First-principles data

Compound	System	Functional	Average bond distance of Y to its bonded neighbors [Å]
Y-substituted polar orthorhombic HfO2 with Y on 6.25% of cation sites and 1.56% of the O sites vacant to compensate it	(111) film at -3% biaxial strain, one quasi-random Hf30Y2O63 cell	r2SCAN+rVV10	2.230